Q: What does HSE06 on r2SCAN geometries give for an O atom (bonded to 1 In and 2 Ga; 3.94 Å from the defect) at an O vacancy (charge 0; the missing O was bonded to 1 In, 1 Ga and 1 Zn; nearest metals Ga at 1.5 Å, In at 1.9 Å, Zn at 3.0 Å, Zn at 3.4 Å and Zn at 3.7 Å) in amorphous InGaZnO4 of low density (5.24 g/cm³) (remark: such values missed their lab check; a learned potential made the glass)?
A: The NQCC C_Q for ¹⁷O is 4.22 MHz.

Task: estimate the PBE0-D3(BJ)//ωB97X-D3(BJ) result for the gas-phase dissociative ionization e⁻ + BMe3(NMe3) → BMe2(NMe3) + CH3⁺ + 2 e⁻ (remark: not checked against measurements).
Answer: 0 K thermochemical limit for the reaction 13.86 eV

Q: What does RPBE give for an isolated Ir adatom on Mo(211) (remark: the same calculation in r2SCAN+rVV10 missed its lab check on barriers)?
A: The lowest-barrier direction's hop activation energy is 0.524 eV, the adatom migration barrier for hopping in the second most favourable direction is 1.395 eV and the E_exch, barrier for swapping with a top-layer atom is 1.254 eV.

Task: estimate the scalar-relativistic MP2 result for an isolated pair of neutral Mn and Mo atoms (lowest electronic state found, relative to the separate atoms) (remark: not checked against measurements).
Answer: interaction potential at an internuclear distance of 0.7 Å 525.7 eV, interaction potential at an internuclear distance of 0.8 Å 288.4 eV, interaction potential at an internuclear distance of 0.9 Å 162.2 eV, interaction potential at an internuclear distance of 1 Å 91.98 eV, interaction potential at an internuclear distance of 1.1 Å 50.49 eV and interaction potential at an internuclear distance of 2 Å 1.272 eV

Task: estimate the HSE06 hybrid DFT result for the C(O)–Sn(Si) pair in quartz (silica) (P3_221) (charge -1, spin 1/2, about C1 symmetry, nucleus: O with 2 Si at 1.60 to 1.61 Å, 2.86 Å from the atom with the most spin).
Answer: p-projected spin magnetization within the atom's PAW sphere 0.006 electrons

Q: What does HSE06-D3(BJ)//r2SCAN+rVV10 give for the reaction In* + 3 F* + HNMe2(g) → In vacancy + InF2(NMe2)(g) + HF(g) at a top In atom (originally bonded to 3 O and 3 F) on fluorinated bixbyite In2O3(111), with 3.4 F per nm² (1.78 nm² cell) (remark: r2SCAN+rVV10 missed its lab check on which materials etch)?
A: The overall reaction energy, normalised to the number of atoms removed is 6.49 eV.

Q: What does r2SCAN + one-dimensional multiphonon theory with HSE06 coupling give for the C(O)–H(i) pair in monoclinic hafnium oxide (P2_1/c) (4-coordinate O site, mean O–Hf bond length 2.20 Å, spin-only moments 1 μB (charge 0) and 0 μB (charge -1), charge 0 in a higher-lying local minimum) (remark: one charge is never the lowest (negative U); such values missed their lab check badly, and real capture can be far faster)?
A: The direct multiphonon electron capture cross-section at 300 K, charge state 0 is 2.1e-21 cm².

Task: estimate the DFT (PBEsol) result for half-Heusler magnesium silver antimonide (r2SCAN lattice parameters and atomic positions) (remark: without dispersion, so weakly bound layers or chains may lie too far apart).
Answer: Sharvin conductance per unit area through the (001) plane 0.200 ×10¹⁵ S/m², Sharvin conductance per unit area through the (110) plane 0.204 ×10¹⁵ S/m² and Sharvin conductance per unit area through the (111) plane 0.208 ×10¹⁵ S/m²

Q: What does ωB97M-V//ωB97X-D3(BJ) give for the gas-phase ion-pair formation e⁻ + isoprene → CH3CCH2⁺ + C2H3⁻ + e⁻ (parent molecule: 2-methyl-1,3-butadiene) (remark: not checked against measurements)?
A: The 0 K thermochemical limit for the reaction is 11.42 eV.

Task: estimate the r2SCAN on HSE06 geometries result for the Mn(Si) defect in diamond cubic silicon (charge 0, spin 3/2, about C3v symmetry, nucleus: Si with 4 Si at 2.34 to 2.36 Å, 5.92 Å from the atom with the most spin, mean of 3 alike) (remark: may be spin-contaminated; the isotropic part lacks core polarization).
Answer: ²⁹Si isotropic hf coupling (Axx + Ayy + Azz)/3 -4.04 MHz and anisotropic ²⁹Si hyperfine constant b (A∥ = a + 2b) -0.53 MHz

Q: What does HSE06-D3(BJ)//r2SCAN+rVV10 give for the etch step HBr(g) → Br (on 1 Zr) + H (on 1 O) (HBr splitting its H-Br bond, starting over Zr and O) on fluorinated monoclinic ZrO2(-111), with 18.0 F per nm² (A_cell = 1.33 nm²) (remark: not checked against measurements; a lower path may exist; a surface atom is also pulled from its site; the surface is metastable, as it has a lower form)?
A: The E(TS) − E(adsorbed reactants) is 1.58 eV, the ΔE‡ measured from the separated reactants is 1.18 eV, the activation energy of the reverse reaction is 0.38 eV and the overall forward barrier (maximum energy rise between any two states in reaction order) is 1.58 eV.

Q: What does RPBE give for Ag at the Σ7 twist grain boundary on the (111) plane of fcc Cu (one impurity atom per 1.16 nm²) (remark: the same calculation in r2SCAN missed its lab check)?
A: The impurity segregation energy from substitutional solution in bulk copper, energetically most favourable site (negative if bound) is -0.14 eV.

Q: What does DFT (PBEsol) give for a 4-atom Ag cluster on bare Ta-terminated θ-TaN(0001) (most stable 3D or vertical isomer)?
A: The d_min(Ag-Ag) in the cluster is 2.72 Å, the shortest adsorbate–Ta(surface) distance is 2.78 Å, the cluster charge by Bader (QTAIM) partitioning is -1.14 e, the total Hirshfeld spin moment of the cluster is 0.0 μ_B and the adhesion energy relative to the free cluster frozen in its supported geometry (positive = bound) is 8.46 eV.

Q: What does PBEsol + Boltzmann transport with a constant mean free path give for In3 Ir1 (Pnma) (r2SCAN-relaxed structure, c < a < b) (remark: not checked against measurements)?
A: The orbital contribution to the transverse MR ratio (3-axis avg., B·λ = 100 T·nm) is 3.5 %, the orbital contribution to the transverse MR ratio (3-axis avg., B·λ = 1000 T·nm) is 78 %, the orbital Δρ/ρ (B ∥ I, three-axis average, Bℓ = 100 T nm) is 2.4 % and the orbital Δρ/ρ (B ∥ I, three-axis average, Bℓ = 1000 T nm) is 38 %.

Task: estimate the harmonic transition-state theory on RPBE//rev-vdW-DF2 result for the decomposition SiCl2N(CH3)2* → SiClN(CH3)2* + Cl* over Si-terminated IrSi(011), indexed with b < a < c.
Answer: log10 k_fwd (s⁻¹) at 200 °C 9.1, log10 k_fwd (s⁻¹) at 300 °C 9.8, log10 k_fwd (s⁻¹) at 400 °C 10.2 and log10 of the reverse rate coefficient in s⁻¹ per surface site at 300 °C, for unit coverages of the reacting species 3.8

Task: estimate the r2SCAN on HSE06 geometries result for a vacancy of Al next to a vacancy of N in wurtzite AlN (P63mc) (charge +1, spin 1/2, about C1 symmetry, nucleus: Al with 4 N at 1.88 to 1.90 Å, 4.62 Å from the atom with the most spin) (remark: the isotropic part lacks core polarization).
Answer: ²⁷Al isotropic hyperfine coupling constant 5.97 MHz and axial part b of the aluminum-27 hyperfine interaction (A∥ = A_iso + 2b) 1.08 MHz

Task: estimate the r2SCAN+rVV10 result for an unsupported 7-cation-layer slab model of the (0001) surface of α-Al2O3 (corundum, R-3c) (indexed on a 4.8 × 4.8 × 13.0 Å cell, 2×2 cell, bare, doped with 1 Y for Al per 78 Å² cell, dopants in the outermost cation layer) (remark: not checked against measurements; the k-mesh can miss a band edge).
Answer: ionization energy (IE) on the side nearer the dopant atoms 5.15 eV, ionization energy (IE) on the side opposite the dopants 6.52 eV, electron affinity (E_vac − EC), near-dopant face 0.98 eV, χ (surface far from the dopants) 2.35 eV and calculated band-gap energy (counting any surface states) 4.17 eV

Q: What does HSE06 ΔSCF on r2SCAN+rVV10 geometries give for a Br atom (bonded to Ga of the surface) of reacted HBr (split into Br (on Ga) and H (on N)) on bare GaN(10-10) surface (surface coverage 1.01 nm⁻²) (remark: its lab check passed, but had no case like this; other products may be lower)?
A: The BE(Br 3d5/2) relative to E_vac of the surface prior to adsorption (single-line experimental calibration) is 73.66 eV.

Q: What does rev-vdW-DF2//r2SCAN+rVV10 give for TiCl4 adsorbed on amorphous TiO2 film surface with an areal OH density of 4.1/nm² (in-plane cell area 1.46 nm²) (remark: not checked against measurements; one patch of a glass that a learned potential made; the adsorbed molecule has a nearly broken bond)?
A: The non-dissociative adsorption energy (negative if bound) is -1.23 eV.

Q: What does CCSD(T)//ωB97X-D3(BJ) give for the gas-phase ion-pair formation e⁻ + GaMe3(PH3) → GaMe3⁻ + PH3⁺ + e⁻ (remark: not checked against measurements)?
A: The 0 K thermochemical limit for the reaction is 10.22 eV.

Task: estimate the PBE0-D3(BJ)//ωB97X-D3(BJ) result for the gas-phase dissociation IrCp(CO) → Ir(CO) + Cp (remark: not checked against measurements; a ground state's spin is unsure).
Answer: bond dissociation energy at 0 K 3.21 eV

Task: estimate the HSE06-D3//r2SCAN+rVV10 result for HexSH adsorbed on amorphous Si3N4 with 4.3 NH2 and 4.3 NH per nm² (associative (non-dissociative) adsorption at 0.86 nm⁻²) (remark: not checked against measurements; one small patch, and a learned potential made the glass; the surface is metastable, as it has a lower form).
Answer: adsorbate binding energy Eb (more negative = stronger binding) -1.02 eV

Task: estimate the r2SCAN+rVV10 result for w-Al0.83Sc0.17N:Lu with Lu at 8.33% of cation sites (unstressed, disorder represented by a single Al36Sc8Lu4N48 quasirandom cell).
Answer: c-axis longitudinal speed of sound under open-circuit conditions 8.47 km/s

Q: What does B2GP-PLYP-D3(BJ)//ωB97X-D3(BJ) give for gaseous Ta(NH2)3 (name: triamidotantalum) (remark: not checked against measurements)?
A: The vertical ionization energy is 5.82 eV and the first adiabatic ionization energy is 5.58 eV.

Q: What does r2SCAN+rVV10 give for one In atom on free-standing pristine monolayer GaS (at the transition state for passing through)?
A: The ΔE_def(sheet) is 3.89 eV.

Q: What does B2GP-PLYP-D3(BJ)//ωB97X-D3(BJ) give for the gas-phase dissociative ionization e⁻ + Rh(C5Me5)(CO)2 → Rh(CO)2 + C5Me5⁺ + 2 e⁻ (remark: not checked against measurements)?
A: The 0 K thermochemical limit for the reaction is 10.90 eV.

Task: estimate the r2SCAN-D4//ωB97X-D3(BJ) result for the gas-phase ion-pair formation e⁻ + TaCl4(OPh) → TaCl4⁺ + OPh⁻ + e⁻ (remark: not checked against measurements).
Answer: 0 K thermochemical limit for the reaction 8.14 eV

Task: estimate the ωB97M-V//ωB97X-D3(BJ) result for the gas-phase ion-pair formation e⁻ + Ta(OEt)3 → Ta(OEt)2⁺ + OEt⁻ + e⁻ (remark: not checked against measurements; a ground state's spin is unsure; spin-contaminated).
Answer: 0 K thermochemical limit for the reaction 9.69 eV

Task: estimate the ωB97M-V/SMD//B3LYP-D4 result for H3O⁺-mediated Si–N hydrolysis in the SiN_x cluster model SiF3-N(SiH3)2 in aqueous acid (3 extra explicit H2O, [etchant] = 1 M, associative pathway) (remark: this method missed its lab check).
Answer: G_rel of the 4th TS (Si–N bond-breaking step, 25 °C, separated reactants as reference) 38.5 kJ/mol and ΔG(separated reactants → product complex) at 25 °C 6.6 kJ/mol

Task: estimate the HSE06 on r2SCAN geometries result for an In atom (bonded to 6 O; 2.95 Å from the defect) at an O vacancy holding two H (charge +2; as one H on metal and a hydroxyl; the missing O was bonded to 1 In and 2 Ga; nearest metals Ga at 1.7 Å, Ga at 2.2 Å, In at 2.4 Å, In at 3.2 Å and Ga at 3.4 Å) in amorphous In-Ga mixed oxide with a molar In-to-Ga ratio of 3:1 (remark: such values missed their lab check, which had only other elements; a learned potential made the glass; includes a lasting rearrangement of the glass).
Answer: ¹¹⁵In NQCC (C_Q) -292 MHz

Q: What does DFT (PBEsol) give for C atoms dispersed at random in the lattice interstices of rhodium (Fm-3m) (2.9 for every 100 atomic sites of the perfect crystal)?
A: The g(EF), electronic density of states per atom at the Fermi level is 1.3 states/(eV atom).

Task: estimate the PBEsol on r2SCAN+rVV10 geometries result for a slab model of the tetragonal Hf0.5Zr0.5O2 (110) surface (P42/nmc, free-standing, 6 cation layers) (top and bottom each with 1 extra O as peroxide per 26 Å² cell, alternating atomic layers of Hf and Zr, (hkl) in the 3.6 × 3.6 × 5.2 Å setting) (remark: not checked against measurements; it may have no barrier to the lower form; only metastable).
Answer: surface formation energy (mean of both faces, relative to the crystal and free O2 at 0 K) 1.70 J/m^2, excess energy over the bulk monoclinic (P21/c) polymorph and free O2 molecules at 0 K 569.9 meV per cation, surface peroxide formation energy E_f per extra O atom (bare slab reference, O2 reservoir, negative if favorable) -0.269 eV and absolute vacuum-level difference between the two surfaces 0.07 eV